VNi2Zn (P4/mmm) | DFT (r2SCAN) | resistivity temperature coefficient α at 300 K: 0.38 % per K | 77 K resistivity: 1.4 uOhm cm | lowest 8 nm nanowire resistivity among the three axes at 300 K: 20 uOhm cm | electronic mean free path λ at T = 300 K weighted by contribution to the current: 8.8 nm | Drude lifetime τD at T = 300 K: 14 fs | electronic thermal conductivity κe at 300 K estimated using the Wiedemann-Franz law: 57 W m-1 K-1
GaZnEr (No. 186) | DFT (r2SCAN) | resistivity temperature coefficient α at 300 K: 0.36 % per K | 77 K resistivity: 2.9 uOhm cm | lowest 8 nm nanowire resistivity among the three axes at 300 K: 42 uOhm cm | electronic mean free path λ at T = 300 K weighted by contribution to the current: 29 nm | Drude lifetime τD at T = 300 K: 41 fs | electronic thermal conductivity κe at 300 K estimated using the Wiedemann-Franz law: 43 W m-1 K-1
In₂AuNa₃ (No. 227) | DFT (r2SCAN) | resistivity temperature coefficient α at 300 K: 0.34 % per K | 77 K resistivity: 16 uOhm cm | lowest 8 nm nanowire resistivity among the three axes at 300 K: 120 uOhm cm | electronic mean free path λ at T = 300 K weighted by contribution to the current: 4.8 nm | Drude lifetime τD at T = 300 K: 9.0 fs | electronic thermal conductivity κe at 300 K estimated using the Wiedemann-Franz law: 9.7 W m-1 K-1
Pd₂Nb (No. 71) | DFT (r2SCAN) | resistivity temperature coefficient α at 300 K: 0.36 % per K | 77 K resistivity: 1.9 uOhm cm | lowest 8 nm nanowire resistivity among the three axes at 300 K: 16 uOhm cm | electronic mean free path λ at T = 300 K weighted by contribution to the current: 8.0 nm | Drude lifetime τD at T = 300 K: 11 fs | electronic thermal conductivity κe at 300 K estimated using the Wiedemann-Franz law: 59 W m-1 K-1
DyMg3 (Fm-3m) | DFT (r2SCAN) | resistivity temperature coefficient α at 300 K: 0.36 % per K | 77 K resistivity: 2.4 uOhm cm | lowest 8 nm nanowire resistivity among the three axes at 300 K: 29 uOhm cm | electronic mean free path λ at T = 300 K weighted by contribution to the current: 11 nm | Drude lifetime τD at T = 300 K: 16 fs | electronic thermal conductivity κe at 300 K estimated using the Wiedemann-Franz law: 54 W m-1 K-1
ZnZr₅Sb₃ (No. 193) | PBEsol + spin-orbit coupling | resistivity temperature coefficient α at 300 K: 0.36 % per K | 77 K resistivity: 7.8 uOhm cm | lowest 8 nm nanowire resistivity among the three axes at 300 K: 55 uOhm cm | electronic mean free path λ at T = 300 K weighted by contribution to the current: 5.9 nm | Drude lifetime τD at T = 300 K: 16 fs | electronic thermal conductivity κe at 300 K estimated using the Wiedemann-Franz law: 14 W m-1 K-1
Ga₂NiSc (No. 63) | DFT (r2SCAN) | resistivity temperature coefficient α at 300 K: 0.37 % per K | 77 K resistivity: 2.8 uOhm cm | lowest 8 nm nanowire resistivity among the three axes at 300 K: 25 uOhm cm | electronic mean free path λ at T = 300 K weighted by contribution to the current: 8.5 nm | Drude lifetime τD at T = 300 K: 15 fs | electronic thermal conductivity κe at 300 K estimated using the Wiedemann-Franz law: 38 W m-1 K-1
HfSb (No. 198) | DFT (r2SCAN) | resistivity temperature coefficient α at 300 K: 0.35 % per K | 77 K resistivity: 3.9 uOhm cm | lowest 8 nm nanowire resistivity among the three axes at 300 K: 40 uOhm cm | electronic mean free path λ at T = 300 K weighted by contribution to the current: 8.9 nm | Drude lifetime τD at T = 300 K: 13 fs | electronic thermal conductivity κe at 300 K estimated using the Wiedemann-Franz law: 34 W m-1 K-1
Al₃Cu₂PtZr₃ (No. 189) | PBEsol + spin-orbit coupling | resistivity temperature coefficient α at 300 K: 0.36 % per K | 77 K resistivity: 8.7 uOhm cm | lowest 8 nm nanowire resistivity among the three axes at 300 K: 64 uOhm cm | electronic mean free path λ at T = 300 K weighted by contribution to the current: 5.0 nm | Drude lifetime τD at T = 300 K: 16 fs | electronic thermal conductivity κe at 300 K estimated using the Wiedemann-Franz law: 13 W m-1 K-1
HfTa3C4 (Pm-3m) | PBEsol + spin-orbit coupling | resistivity temperature coefficient α at 300 K: 0.41 % per K | 77 K resistivity: 2.3 uOhm cm | lowest 8 nm nanowire resistivity among the three axes at 300 K: 22 uOhm cm | electronic mean free path λ at T = 300 K weighted by contribution to the current: 5.5 nm | Drude lifetime τD at T = 300 K: 5.9 fs | electronic thermal conductivity κe at 300 K estimated using the Wiedemann-Franz law: 45 W m-1 K-1
SnAuMg₂La (No. 107) | PBEsol + spin-orbit coupling | resistivity temperature coefficient α at 300 K: 0.35 % per K | 77 K resistivity: 6.9 uOhm cm | lowest 8 nm nanowire resistivity among the three axes at 300 K: 39 uOhm cm | electronic mean free path λ at T = 300 K weighted by contribution to the current: 7.7 nm | Drude lifetime τD at T = 300 K: 14 fs | electronic thermal conductivity κe at 300 K estimated using the Wiedemann-Franz law: 22 W m-1 K-1
MnP-type zirconium monotelluride (No. 62) | PBEsol + spin-orbit coupling | resistivity temperature coefficient α at 300 K: 0.36 % per K | 77 K resistivity: 12 uOhm cm | lowest 8 nm nanowire resistivity among the three axes at 300 K: 82 uOhm cm | electronic mean free path λ at T = 300 K weighted by contribution to the current: 5.4 nm | Drude lifetime τD at T = 300 K: 14 fs | electronic thermal conductivity κe at 300 K estimated using the Wiedemann-Franz law: 10 W m-1 K-1
Al₂Pd₂La (No. 129) | DFT (r2SCAN) | resistivity temperature coefficient α at 300 K: 0.35 % per K | 77 K resistivity: 11 uOhm cm | lowest 8 nm nanowire resistivity among the three axes at 300 K: 53 uOhm cm | electronic mean free path λ at T = 300 K weighted by contribution to the current: 2.9 nm | Drude lifetime τD at T = 300 K: 4.8 fs | electronic thermal conductivity κe at 300 K estimated using the Wiedemann-Franz law: 14 W m-1 K-1
TaZrC₂ (No. 166) | PBEsol + spin-orbit coupling | resistivity temperature coefficient α at 300 K: 0.46 % per K | 77 K resistivity: 1.5 uOhm cm | lowest 8 nm nanowire resistivity among the three axes at 300 K: 29 uOhm cm | electronic mean free path λ at T = 300 K weighted by contribution to the current: 7.0 nm | Drude lifetime τD at T = 300 K: 8.6 fs | electronic thermal conductivity κe at 300 K estimated using the Wiedemann-Franz law: 47 W m-1 K-1
fluorite-type LuH2 (Fm-3m) | DFT (r2SCAN) | resistivity temperature coefficient α at 300 K: 0.40 % per K | 77 K resistivity: 2.3 uOhm cm | lowest 8 nm nanowire resistivity among the three axes at 300 K: 24 uOhm cm | electronic mean free path λ at T = 300 K weighted by contribution to the current: 10 nm | Drude lifetime τD at T = 300 K: 13 fs | electronic thermal conductivity κe at 300 K estimated using the Wiedemann-Franz law: 54 W m-1 K-1
beta-molybdenum diboride (No. 166) | DFT (r2SCAN) | resistivity temperature coefficient α at 300 K: 0.46 % per K | 77 K resistivity: 0.67 uOhm cm | lowest 8 nm nanowire resistivity among the three axes at 300 K: 12 uOhm cm | electronic mean free path λ at T = 300 K weighted by contribution to the current: 9.6 nm | Drude lifetime τD at T = 300 K: 13 fs | electronic thermal conductivity κe at 300 K estimated using the Wiedemann-Franz law: 74 W m-1 K-1
L12 NbZn3 (Pm-3m) | DFT (r2SCAN) | resistivity temperature coefficient α at 300 K: 0.37 % per K | 77 K resistivity: 1.6 uOhm cm | lowest 8 nm nanowire resistivity among the three axes at 300 K: 32 uOhm cm | electronic mean free path λ at T = 300 K weighted by contribution to the current: 14 nm | Drude lifetime τD at T = 300 K: 20 fs | electronic thermal conductivity κe at 300 K estimated using the Wiedemann-Franz law: 62 W m-1 K-1
Y₃SiTe₂ (No. 71) | DFT (r2SCAN) | resistivity temperature coefficient α at 300 K: 0.36 % per K | 77 K resistivity: 4.2 uOhm cm | lowest 8 nm nanowire resistivity among the three axes at 300 K: 37 uOhm cm | electronic mean free path λ at T = 300 K weighted by contribution to the current: 10 nm | Drude lifetime τD at T = 300 K: 15 fs | electronic thermal conductivity κe at 300 K estimated using the Wiedemann-Franz law: 29 W m-1 K-1
LaAu2Si2 (I4/mmm) | PBEsol + spin-orbit coupling | resistivity temperature coefficient α at 300 K: 0.36 % per K | 77 K resistivity: 3.4 uOhm cm | lowest 8 nm nanowire resistivity among the three axes at 300 K: 34 uOhm cm | electronic mean free path λ at T = 300 K weighted by contribution to the current: 10 nm | Drude lifetime τD at T = 300 K: 12 fs | electronic thermal conductivity κe at 300 K estimated using the Wiedemann-Franz law: 41 W m-1 K-1
Au₂Nb₃ (No. 139) | DFT (r2SCAN) | resistivity temperature coefficient α at 300 K: 0.36 % per K | 77 K resistivity: 4.4 uOhm cm | lowest 8 nm nanowire resistivity among the three axes at 300 K: 38 uOhm cm | electronic mean free path λ at T = 300 K weighted by contribution to the current: 5.1 nm | Drude lifetime τD at T = 300 K: 9.3 fs | electronic thermal conductivity κe at 300 K estimated using the Wiedemann-Franz law: 26 W m-1 K-1
TmNiGa (Pnma) | DFT (r2SCAN) | resistivity temperature coefficient α at 300 K: 0.35 % per K | 77 K resistivity: 8.0 uOhm cm | lowest 8 nm nanowire resistivity among the three axes at 300 K: 43 uOhm cm | electronic mean free path λ at T = 300 K weighted by contribution to the current: 4.2 nm | Drude lifetime τD at T = 300 K: 8.6 fs | electronic thermal conductivity κe at 300 K estimated using the Wiedemann-Franz law: 18 W m-1 K-1
SrAg (Pnma) | DFT (r2SCAN) | resistivity temperature coefficient α at 300 K: 0.34 % per K | 77 K resistivity: 4.2 uOhm cm | lowest 8 nm nanowire resistivity among the three axes at 300 K: 28 uOhm cm | electronic mean free path λ at T = 300 K weighted by contribution to the current: 12 nm | Drude lifetime τD at T = 300 K: 21 fs | electronic thermal conductivity κe at 300 K estimated using the Wiedemann-Franz law: 38 W m-1 K-1
IrRhLa₂B₂N₂ (No. 115) | PBEsol + spin-orbit coupling | resistivity temperature coefficient α at 300 K: 0.43 % per K | 77 K resistivity: 2.5 uOhm cm | lowest 8 nm nanowire resistivity among the three axes at 300 K: 53 uOhm cm | electronic mean free path λ at T = 300 K weighted by contribution to the current: 12 nm | Drude lifetime τD at T = 300 K: 18 fs | electronic thermal conductivity κe at 300 K estimated using the Wiedemann-Franz law: 32 W m-1 K-1
Ni3PdSi4 (P21/m) | DFT (r2SCAN) | resistivity temperature coefficient α at 300 K: 0.38 % per K | 77 K resistivity: 1.9 uOhm cm | lowest 8 nm nanowire resistivity among the three axes at 300 K: 19 uOhm cm | electronic mean free path λ at T = 300 K weighted by contribution to the current: 10 nm | Drude lifetime τD at T = 300 K: 14 fs | electronic thermal conductivity κe at 300 K estimated using the Wiedemann-Franz law: 52 W m-1 K-1
Ni₄DyB (No. 191) | DFT (r2SCAN) | resistivity temperature coefficient α at 300 K: 0.38 % per K | 77 K resistivity: 2.7 uOhm cm | lowest 8 nm nanowire resistivity among the three axes at 300 K: 16 uOhm cm | electronic mean free path λ at T = 300 K weighted by contribution to the current: 9.3 nm | Drude lifetime τD at T = 300 K: 20 fs | electronic thermal conductivity κe at 300 K estimated using the Wiedemann-Franz law: 40 W m-1 K-1
NiNdP (No. 194) | DFT (r2SCAN) | resistivity temperature coefficient α at 300 K: 0.37 % per K | 77 K resistivity: 7.2 uOhm cm | lowest 8 nm nanowire resistivity among the three axes at 300 K: 52 uOhm cm | electronic mean free path λ at T = 300 K weighted by contribution to the current: 3.9 nm | Drude lifetime τD at T = 300 K: 10 fs | electronic thermal conductivity κe at 300 K estimated using the Wiedemann-Franz law: 15 W m-1 K-1
SnNbS2 (P63/mmc) | DFT (r2SCAN) | resistivity temperature coefficient α at 300 K: 0.36 % per K | 77 K resistivity: 6.6 uOhm cm | lowest 8 nm nanowire resistivity among the three axes at 300 K: 38 uOhm cm | electronic mean free path λ at T = 300 K weighted by contribution to the current: 8.8 nm | Drude lifetime τD at T = 300 K: 7.9 fs | electronic thermal conductivity κe at 300 K estimated using the Wiedemann-Franz law: 22 W m-1 K-1
BaPt2Ga4 (Immm) | DFT (r2SCAN) | resistivity temperature coefficient α at 300 K: 0.35 % per K | 77 K resistivity: 3.2 uOhm cm | lowest 8 nm nanowire resistivity among the three axes at 300 K: 19 uOhm cm | electronic mean free path λ at T = 300 K weighted by contribution to the current: 9.6 nm | Drude lifetime τD at T = 300 K: 11 fs | electronic thermal conductivity κe at 300 K estimated using the Wiedemann-Franz law: 42 W m-1 K-1
Ga₃Pt₂RuSc₃ (No. 189) | DFT (r2SCAN) | resistivity temperature coefficient α at 300 K: 0.36 % per K | 77 K resistivity: 9.5 uOhm cm | lowest 8 nm nanowire resistivity among the three axes at 300 K: 66 uOhm cm | electronic mean free path λ at T = 300 K weighted by contribution to the current: 4.2 nm | Drude lifetime τD at T = 300 K: 8.6 fs | electronic thermal conductivity κe at 300 K estimated using the Wiedemann-Franz law: 13 W m-1 K-1
δ-Al₃Ni₂ | DFT (r2SCAN) | resistivity temperature coefficient α at 300 K: 0.41 % per K | 77 K resistivity: 0.39 uOhm cm | lowest 8 nm nanowire resistivity among the three axes at 300 K: 18 uOhm cm | electronic mean free path λ at T = 300 K weighted by contribution to the current: 31 nm | Drude lifetime τD at T = 300 K: 34 fs | electronic thermal conductivity κe at 300 K estimated using the Wiedemann-Franz law: 150 W m-1 K-1
Al₄RuY₂Ge₂ (No. 139) | DFT (r2SCAN) | resistivity temperature coefficient α at 300 K: 0.38 % per K | 77 K resistivity: 4.6 uOhm cm | lowest 8 nm nanowire resistivity among the three axes at 300 K: 49 uOhm cm | electronic mean free path λ at T = 300 K weighted by contribution to the current: 6.6 nm | Drude lifetime τD at T = 300 K: 12 fs | electronic thermal conductivity κe at 300 K estimated using the Wiedemann-Franz law: 20 W m-1 K-1
Ga₂PtLi (No. 225) | PBEsol + spin-orbit coupling | resistivity temperature coefficient α at 300 K: 0.35 % per K | 77 K resistivity: 2.3 uOhm cm | lowest 8 nm nanowire resistivity among the three axes at 300 K: 25 uOhm cm | electronic mean free path λ at T = 300 K weighted by contribution to the current: 10 nm | Drude lifetime τD at T = 300 K: 9.4 fs | electronic thermal conductivity κe at 300 K estimated using the Wiedemann-Franz law: 62 W m-1 K-1